Formula; System; Theory; Remark; Infrared intensity (per cell, field normal to the surface) [km/mol]
α-cristobalite SiO2(101) with 4.9 single silanols per nm²; band of the Si-O stretch of O bonded to In and Si (one mode per cell) at the reacting site after the step O-H* + InMe3 → O-InMe2* + CH4, 1.6 nm² cell; DFT-PBEsol; "not checked against measurements; the product may have lower forms"; 160
Si(001)-2×1 with adsorbed H on all spectator sites; "band of the symmetric stretch of H bonded to B and Si (mixed with the antisymmetric stretch of H bonded to B and Si; one mode per cell) at the reacting site after the step B2H6(g) → BH3* + BH3(g) (at the two atoms of one dimer (bare Si and bare Ge)), A_cell = 2.4 nm²"; rev-vdW-DF2; "not checked against measurements; the product may have lower forms"; 9.2
adsorbate-free Ru(0001); "band of the in-plane vibration of H bonded to three Ru (the higher in wavenumber of 2 such; one mode per cell) at the reacting site before the step Me* + H* → CH4 (earlier: CH4 dissociates at a bond to H), A_cell = 1.0 nm²"; rev-vdW-DF2; not checked against measurements; 0.1
Si0.25Ge0.75(001) slab with 2×1 reconstruction and H passivation of the remaining surface sites; band of the umbrella of GeH3 bonded to Si (2 modes per cell) at the reacting site after the step Ge2H6(g) → GeH3* + GeH3* (at the two atoms of one dimer (bare Si and bare Si)), A_cell = 2.5 nm²; rev-vdW-DF2; "not checked against measurements; the product may have lower forms"; 140
(0001) face of beta-Si3N4 carrying 6.0 NH2 sites and 6.0 NH sites per nm²; band of the antisymmetric N-H stretch of weakly hydrogen-bonded NH2 bonded to Si (5 modes per cell) at the reacting site before the step N-H* + Hf(NMe2)4 → N-Hf(NMe2)3* + HNMe2, A_cell = 1.5 nm²; r²SCAN+rVV10; not checked against measurements; 18
hydroxylated bixbyite Y2O3(111) surface with 3.1 bridging OH/nm²; band of the O-H stretch of OH bonded to three Y (6 modes per cell), A_cell = 1.9 nm²; rev-vdW-DF2; not checked against measurements; 58
Ge(110) slab with H atoms on the remaining surface sites; "band of the bend of H bonded to Ge and Si (the lower in wavenumber of 2 such; one mode per cell) at the reacting site after the step SiH3* → SiH* + H2(g) (at two bonded surface atoms (Ge-SiH3 and Ge-H)), A_cell = 1.4 nm²"; r²SCAN+rVV10; "not checked against measurements; this method's intensities are noisy on Si and Ge, and weak ones by twofold or more; the product may have lower forms"; 0.0
clean Si0.5Ge0.5(001)-2×1; "band of the Si-Ge stretch of GeH3 bonded to Si (mixed with the motion of the slab's own bonds; one mode per cell) at the reacting site after the step GeH4(g) → GeH3* + H* (at the two atoms of one dimer (bare Si and bare Si)), 2.5 nm² cell"; DFT-PBEsol; "not checked against measurements; the product may have lower forms"; 0.2